Computed values

InP (space group F4̄3m), sheared along [110] on (001), cell otherwise free to relax by RPBE -> true shear stress (at 35% shear strain) 7.42 GPa
Rh (space group Fm3̄m), shear plane (111), shear direction [112̄], constant isotropic confining pressure 8 GPa, all other stresses relaxed, stress and strain zeroed after pressurization by RPBE -> true shear stress (at 15.4% shear strain) 12.5 GPa, true shear stress (at 17.5% shear strain) 12.3 GPa, true shear stress (at 21% shear strain) 10.5 GPa
LiNbO₃ (space group R3c), structure type LiNbO₃, shear plane (112̄0), shear direction [11̄00], other σij = 0 by RPBE -> true shear stress (at 14.4% shear strain) 4.57 GPa
ZnO (space group P6₃mc), wurtzite phase, under pure shear stress on the (101̄0) plane in the [0001] direction by RPBE -> true shear stress (at 21% shear strain) 7.75 GPa, true shear stress (at 24.5% shear strain) 8.97 GPa, true shear stress (at 28% shear strain) 10.1 GPa
HfO₂ (space group P2₁/c), shear along [001̄] on (110) with the remaining stresses relaxed, baddeleyite cell with a < b < c and β = 100° by PBEsol -> true shear stress (at 12.2% shear strain) 8.26 GPa, true shear stress (at 12.7% shear strain) 8.01 GPa, true shear stress (at 13.1% shear strain) 7.32 GPa
Si (space group Fd3̄m), periodically ordered alloy containing 1 Te_Si per 16 Si lattice sites, neutral Si₁₅Te supercell, space group F4̄3m, (111)[112̄] shear, all other stress components relaxed by RPBE -> true shear stress (at 42% shear strain) 5.99 GPa
Si₃N₄ (space group P6₃/m), β-Si₃N₄ structure, (011̄0)[21̄1̄0] shear, other stress components relaxed by PBEsol -> true shear stress (at 1.4% shear strain) 1.53 GPa, true shear stress (at 3.5% shear strain) 3.84 GPa, true shear stress (at 7% shear strain) 7.69 GPa, true shear stress (at 10.5% shear strain) 11.4 GPa, true shear stress (at 14% shear strain) 14.9 GPa, true shear stress (at 17.5% shear strain) 17.4 GPa
Fe (space group Im3̄m), sheared along [11̄0] on (110), cell otherwise free to relax by RPBE (remark: functionals differ widely for this metal) -> true shear stress (at 17.5% shear strain) 6.72 GPa, true shear stress (at 21% shear strain) 6.71 GPa, true shear stress (at 24.5% shear strain) 6.77 GPa, true shear stress (at 26.2% shear strain) 6.66 GPa, true shear stress (at 28% shear strain) 6.38 GPa
LiTaO₃ (space group R3c), structure type LiNbO₃, shear plane (0001), shear direction [21̄1̄0], other σij = 0 by r²SCAN -> true shear stress (at 1.4% shear strain) 1.38 GPa, true shear stress (at 3.5% shear strain) 3.41 GPa, true shear stress (at 7% shear strain) 6.42 GPa, true shear stress (at 10.5% shear strain) 8.66 GPa, true shear stress (at 12.2% shear strain) 9.39 GPa, true shear stress (at 14% shear strain) 9.67 GPa
TaN (space group Fm3̄m), sheared along [110] on (001), cell otherwise free to relax by r²SCAN (remark: in r2SCAN the structure is unstable, or nearly so, even before it's strained) -> true shear stress (at 1.4% shear strain) 0.63 GPa, true shear stress (at 3.5% shear strain) 1.67 GPa, true shear stress (at 7% shear strain) 3.91 GPa, true shear stress (at 10.5% shear strain) 5.72 GPa, true shear stress (at 14% shear strain) 7.31 GPa, true shear stress (at 15.8% shear strain) 7.64 GPa
GaN (space group P6₃mc), wurtzite phase, under pure shear stress on the (101̄0) plane in the [0001] direction by PBEsol -> true shear stress (at 21% shear strain) 18.2 GPa, true shear stress (at 24.5% shear strain) 20.7 GPa, true shear stress (at 28% shear strain) 22.9 GPa, true shear stress (at 31.5% shear strain) 24.7 GPa
CoSi2 (space group Fm-3m), fluorite-type structure, under a constant hydrostatic pressure of 4 GPa, in shear on (001) along [110], other stresses relaxed, stress and strain counted from the hydrostatic state by PBEsol (remark: past the first instability in r2SCAN) -> true shear stress (at 28% shear strain) 23.3 GPa, true shear stress (at 31.5% shear strain) 25.8 GPa, true shear stress (at 35% shear strain) 26.5 GPa, true shear stress (at 38.5% shear strain) 25.7 GPa